Calculated properties

compound; symmetry; system; theory; remark; electron effective mass [m_e]
LaYbSe₂S; Cmc2₁; ε_[010] = +2.25%, uniaxial; DFT (PBEsol); -; 0.55
Ge₆SnSi₃C₆; Pm; -; r2SCAN meta-GGA; -; 0.32
Cd₃Be₅S₄Se₄; P3m1; under an applied pressure of 12 GPa; r2SCAN meta-GGA; -; 0.33
RbCuF₆; R3̄; fixed RbAuF₆ cell; r2SCAN meta-GGA; doubtful: two programs disagree under PBEsol; 5.35
NaBiPb₂O₆; P4mm; -; BLYP; -; 0.29
alpha-tungsten(VI) chloride; -; under an applied pressure of 3 GPa; r²SCAN+rVV10; doubtful; 1.04
CsMg2Cd2As3; Pmmm; -; DFT (PBEsol); -; 0.09
MgZn3S2TeSe; Pm; -; DFT (PBEsol); -; 0.15
YGa₃Al₂N₆; C222; -; DFT (PBEsol); -; 0.24
MoWN₄; P6̄m2; -; HSE06 hybrid DFT; -; 0.52
nitronium nitrate (nitrogen(V) oxide); -; under an applied pressure of 2 GPa; rev-vdW-DF2; -; 8.56
Ba₃Y₄O₉; R3; -; r2SCAN meta-GGA; -; 0.66
RbY2TlSe4; P-6m2; -; SG4; -; 0.64
CaCo₃SiGe₃O₁₂; R3̄; -; r2SCAN meta-GGA; doubtful; 6.70
KBaSrO₆At; F4̄3m; -; r2SCAN meta-GGA; -; 0.55
CsMg3CdBi3; Pmm2; -; EV93; -; 0.15
Ga₄BP₅; R3m; under an applied pressure of 3 GPa; r²SCAN+D3(BJ); -; 0.25
Ba₃SrTa₂O₉; P6₃/m; (0001) biaxial strain, ε∥ = +2.4%, ε⊥ = 0; DFT (PBEsol); -; 1.10
Ca₃YNP₂; Immm; -; r2SCAN meta-GGA; -; 0.29
Lu₂ScAlO₆; C2/m; ε_[010] = -1.5%, uniaxial; DFT (PBEsol); -; 0.56
W4Te7Se; Cm; -; r²SCAN+rVV10; -; 0.62
YNiSb; F4̄3m; -1.6% isotropic strain within the (001) plane; DFT-LDA; doubtful: the gap is so narrow that the bands may be inverted; 0.75
Ga₂AlAs₃; Cmc2₁; -; DFT (PBEsol); -; 0.06
C₁₄H₈S₂; P2₁/c; fixed C₁₄H₈Se₂ cell; PBEsol+D3(BJ); doubtful; 2.66